{"formula": "tetragonal La2Zn4SnGe3", "sg": "#115", "xc": "DFT-r2SCAN", "La-site Vzz [×10²¹ V/m²]": 2.21, "EFG asymmetry (La)": 0.34, "abs(CQ) for La [MHz]": 11.0, "highest NQR transition frequency for La [MHz]": 2.33, "Sn-site Vzz [×10²¹ V/m²]": -16.6, "EFG asymmetry (Sn)": 0.00}